First-principles data

AlSiO$_{3}$ (space group No. 162), +2% [1-100] uniaxial strain, lateral dimensions fixed
functional: DFT-PBEsol
calculated bandgap energy: 5.04 eV

ZrCo2Ga (space group Fm-3m), on the lattice of ZrPd2Ga
functional: DFT-HSE06
calculated bandgap energy: 0.00 eV

Pb2Cd2SeTe3 (space group I4/mmm), on the lattice of Sn2Cd2SeTe3
functional: DFT-r2SCAN
calculated bandgap energy: 0.00 eV

Cu$_{2}$MgCl$_{4}$ (space group No. 121)
functional: DFT-HSE06
calculated bandgap energy: 3.43 eV

SnPbGe$_{4}$Si$_{10}$ (space group No. 38)
functional: r2SCANh
calculated bandgap energy: 1.02 eV

TlTe (space group I4/mcm)
functional: SCAN
calculated bandgap energy: 0.00 eV

Sr$_{2}$LiO$_{2}$I (space group No. 166)
functional: DFT-HSE06
calculated bandgap energy: 3.37 eV

SiO2 (space group P6322), -2.4% uniaxial strain along [11-20], other dimensions held
functional: DFT-HSE06
calculated bandgap energy: 7.37 eV
expt.: unstrained SiO2 (amorphous, fused silica): band gap = 9.0 eV (298 K)

PdPt3Ga8 (space group Pm-3m)
functional: DFT-PBEsol
calculated bandgap energy: 0.00 eV

Ta$_{3}$NbO$_{10}$ (space group No. 8)
functional: optB88-vdW
calculated bandgap energy: 1.98 eV

AuCd$_{2}$ (space group No. 71)
functional: DFT-HSE06
calculated bandgap energy: 0.00 eV

Si3C2Sn (space group P3m1), +0.75% biaxial strain in the (0001) plane
functional: DFT-HSE06
calculated bandgap energy: 0.00 eV

IrPtCuAl$_{3}$ (space group No. 65)
functional: DFT-PBEsol
calculated bandgap energy: 0.00 eV

Ti2TaNbCo2Al10 (space group I4/mmm)
functional: DFT-r2SCAN
calculated bandgap energy: 0.00 eV

MoPd$_{3}$Si$_{5}$ (space group No. 156), in the MoNi$_{3}$Si$_{5}$ lattice
functional: DFT-r2SCAN
calculated bandgap energy: 0.00 eV

L12 Fe$_{3}$Ga (space group No. 221), +1.5% [111] uniaxial strain, lateral dimensions fixed
functional: HISS
calculated bandgap energy: 0.00 eV